Simulation summary

compound, space group, functional, "u_rms,∥c(Ca, 298 K) [Å]", "u_rms,⊥c(Ca, 298 K) [Å]", "u_rms,∥c(S, 298 K) [Å]", "u_rms,⊥c(S, 298 K) [Å]", "u_rms,∥c(O, 298 K) [Å]", "u_rms,⊥c(O, 298 K) [Å]"
soluble anhydrite (calcium sulphate), No. 181, r²SCAN, 0.087, 0.095, 0.073, 0.094, 0.102, 0.121